Calculated properties

| compound | space group | system | theory | remark | surface formation energy [J/m²] | experiment |
|---|---|---|---|---|---|---|
| wurtzite InAs (101̄0) | No. 186 | 3.8 Å thick film | RPBE | doubtful: it includes the strain energy of another functional's geometry | 0.24 | InAs (F-43m): surface energy = 0.43 J/m² (single crystal, (110) face, indentation) |
| β-Si₃N₄ (0001) | - | 7.3 Å thick film | CHGNet 0.3.0+D3(BJ) (machine-learned potential) | - | 2.67 | Si3N4 (phase not stated): mean surface energy = 1.8 J/m² (clean powder surface) |
| Al₂PdAg (110) | No. 225 | 8.9 Å thick film | EAM (force field) | - | 1.08 | - |
| GaAlP2 | P3m1 | (11-20) surface, 5.8 Å film | PET-MAD-S 1.6+D3(BJ) (machine-learned potential) | - | 1.07 | - |
| TiSi (010) | No. 65 | 8.2 Å thick film | SevenNet-l3i5 (machine-learned potential) | - | 1.23 | - |
| Mg₄PBr₅ (101̄0) | No. 189 | 6.8 Å thick film | r2SCAN | - | 0.14 | - |
| sphalerite-type CdSe (110) | - | 6.5 Å thick film | PBE | - | 0.30 | - |
| β-Sn₃N₄ (0001) | - | 5.2 Å thick film | PBE | doubtful: it includes the strain energy of another functional's geometry | 1.52 | - |
| L10 PtPd (101) | - | 11.2 Å thick film | r2SCAN+D3(BJ)-ATM | - | 1.88 | - |
| L11 NiCu | R-3m | (10-10) surface, 3.6 Å film | MEAM (force field) | - | 1.55 | - |
| MnTe (110) | No. 225 | 5.9 Å thick film | PET-OMat-S (machine-learned potential) | not the ground state | 0.55 | - |
| Ca₂BaSb₂ (112̄0) | No. 164 | 5.1 Å thick film | PBEsol | doubtful: it includes the strain energy of another functional's geometry | 0.65 | - |
| PbTe (110) | No. 225 | 13.5 Å thick film | r2SCAN+rVV10 | - | 0.44 | - |
| CuNiCo (110) | No. 107 | 7.1 Å thick film | PBE | - | 2.03 | - |
| NiCoFe₂B₂ (110) | No. 42 | 3.6 Å thick film | PBE | doubtful: it includes the strain energy of another functional's geometry | 2.55 | - |
| TiCu | Pnma | (100) surface, 7.8 Å film | PET-OMAD-S (machine-learned potential) | - | 1.96 | - |
| full-Heusler GaMnCo₂ (110) | - | 8.0 Å thick film | SevenNet-0 (machine-learned potential) | - | 1.75 | - |
| Mn₂BaSb₂ (101) | No. 139 | 4.2 Å thick film | PBE | not the ground state; doubtful: it includes the strain energy of another functional's geometry | 0.59 | - |
| VO₂(R) | - | (100) surface plane, 11.3 Å thick film | PBEsol | - | 0.69 | - |
| VTaN₂ (112̄0) | No. 187 | 5.7 Å thick film | PET-MAD-S 1.6 (machine-learned potential) | - | 3.29 | - |
| D019 AlZr₃ (0001) | - | 5.0 Å thick film | PBEsol | - | 1.82 | - |
| delafossite CoPtO₂ (112̄0) | - | 4.2 Å thick film | r2SCAN | - | 1.76 | - |
| bcc Ta (111) | - | 10.4 Å thick film | LDA | doubtful: it includes the strain energy of another functional's geometry | 3.05 | Ta (bcc, Im-3m): mean surface energy = 2.8 J/m² |
| Cu₅W (101̄0) | No. 182 | 7.7 Å thick film | PBE | doubtful: it includes the strain energy of another functional's geometry | 2.00 | - |